Simulation summary

Pb3Nb/a-HfO2 / DFT-r2SCAN (remark: a learned potential made the glass; this method failed a lab check: effective work function on HfO₂) / effective work function: 3.973 eV